Calculated properties

With DFT (PBE), we obtain for YMn2Ge2C (P4/mmm, #123) (AFM, alternating (110) planes) a magnetization M of 0.00 μB/atom.

With DFT (r2SCAN), we obtain for magnesium zinc manganese oxide (MgZnMn3O8) (P63mc, #186) a magnetization M of 0.69 μB/atom.

Calculations on lanthanum manganese arsenide (La4Mn5As8) (Amm2, #38) with DFT (PBE) yield a magnetization M of 0.17 μB/atom.

With PBE+U, we obtain for Na4CoP2O8 (P-1) a magnetization M of 0.20 μB/atom.

Calculations on RbFeB3O6 (P-1, #2) with PBE+U yield a magnetization M of 0.36 μB/atom.

With PBEsol+U, we obtain for layered perovskite K2MnF4 (+1.5% axial strain in the [110] direction) a magnetization M of 0.00 μB/atom.

Calculations on manganese cadmium oxide (Mn3CdO6) (Cmmm, #65) with DFT (r2SCAN) yield a magnetization M of 1.01 μB/atom.

Calculations on intermetallic Ni3Fe (I4/mmm, #139) with DFT (PBEsol) yield a magnetization M of 1.12 μB/atom. As measured, Fe0.25Ni0.75 (Pm-3m) has a saturation moment per atom of 1.22 μB (single crystal, 300 K, atomically ordered, volume magnetization).

Calculations on bcc Fe (Im-3m, #229) with DFT (r2SCAN) yield a magnetization M of 2.61 μB/atom. As measured, it has a saturation moment per atom of 2.2 μB (bulk).

Calculations on titanium niobium vanadium oxide (Ti2NbVO8) (Cmm2, #35) (+2.4% axial strain in the [010] direction) with DFT (PBE) yield a magnetization M of 0.17 μB/atom.

Calculations on intermetallic Co3Pd2Ni3 (Pm, #6) (ε_biax = -2% in the (001) plane) with DFT (PBE) yield a magnetization M of 1.01 μB/atom.

With DFT (PBEsol), we obtain for intermetallic Co6PtNi (P4/mmm, #123) a magnetization M of 1.37 μB/atom.